{"formula": "LiO2Cl", "sg": "Cmcm", "xc": "AK13", "theoretical lowest direct band-gap energy E_dir [eV]": 4.076}
{"formula": "Zn4InGaO7", "sg": "P6_3/mmc", "case": "-2.4% isotropic strain within the (11-20) plane", "xc": "DFT-PBEsol", "theoretical lowest direct band-gap energy E_dir [eV]": 1.000}